Sr3Ag11 (space group Immm, #71) | r2SCAN | CIE L* 88 | a* 0.00 | CIE b* 4 | chroma C* 4
Ca3InO (space group Pm-3m) | r2SCAN | CIE L* 59 | a* 6 | CIE b* -16 | chroma C* 17
ScHf2Zr4 (space group R-3m, #166) | r2SCAN | CIE L* 82 | a* -1 | CIE b* 1 | chroma C* 2
MnAgZn2 (space group P4/mmm, #123) | r2SCAN | CIE L* 81 | a* 6 | CIE b* 2 | chroma C* 6
Zr2CuAs (space group Amm2) | r2SCAN | CIE L* 73 | a* 0.00 | CIE b* -1 | chroma C* 1
Ru5Ir3 (space group Pmm2) | r2SCAN | CIE L* 86 | a* -1 | CIE b* -2 | chroma C* 2
CuIn2Te4 (space group C2/m, #12) | r²SCAN+rVV10 | CIE L* 67 | a* -1 | CIE b* -5 | chroma C* 5
Sr3PtAg (space group Cmmm, #65) | r2SCAN | CIE L* 77 | a* 1 | CIE b* 17 | chroma C* 17
YCu2S3 (space group C2/m, #12) | r2SCAN | CIE L* 54 | a* -4 | CIE b* -4 | chroma C* 6
LaAu4Al8Ge (space group I4/mmm) | r2SCAN | CIE L* 73 | a* -1 | CIE b* -2 | chroma C* 2
Sr2YSe3 (space group P-3m1) | r²SCAN+rVV10 | CIE L* 30 | a* 4 | CIE b* -19 | chroma C* 19
Hf6NiGe2 (space group P-62m, #189) | r2SCAN | CIE L* 77 | a* 4 | CIE b* 1 | chroma C* 4
Ti6MnSe2 (space group P-62m, #189) | r2SCAN | CIE L* 79 | a* 3 | CIE b* 5 | chroma C* 6
CaPd2Ag3 (space group P6/mmm, #191) | r2SCAN | CIE L* 76 | a* 2 | CIE b* 10 | chroma C* 10
Zr2Fe2Ga (space group P4/mbm, #127) | r2SCAN | CIE L* 79 | a* -1 | CIE b* 1 | chroma C* 2
W3B2 (space group Immm, #71) | r2SCAN | CIE L* 80 | a* 1 | CIE b* 5 | chroma C* 6